First-principles data

According to r2SCAN with HSE06 band edges, Sc-site Zn in scandium sesquisulfide in Fddd (Wyckoff site 16g, x = 0.12, y = 0.12, z = 0.04, growth conditions minimizing the defect's E_form) (remark: further charges may be stable) has a formation energy (EF = Eg/2) of 1.16 eV.

According to r²SCAN, the (100) surface of SmTiO3Cl in C2/m (ending in O over TiCl) (remark: 4f levels left out) has an energy separation of unfilled surface states below the conduction-band bottom of 0.13 eV and an isotropic part of the surface stress tensor (positive for tension) of 1.2 N/m.

At the r2SCAN with HSE06 band edges level, S-site H in zinc blende ZnS in F-43m (at the defect's most favorable μ limit) shows a formation energy (charge +1, Fermi level at VBM) of 0.38 eV, a formation energy (charge -1, Fermi level at VBM) of 5.33 eV, a formation energy (charge -2, Fermi level at VBM) of 9.19 eV and a formation energy (charge -3, Fermi level at VBM) of 12.90 eV.

According to r²SCAN, a neutral N-site vacancy in GaMg2PN4 in Pmn2_1 (Wyckoff position 4b (0.22, 0.81, 0.09), in the N-rich limit) has an unrelaxed formation energy E_f of 4.18 eV and a change in total magnetization of 1 μ_B.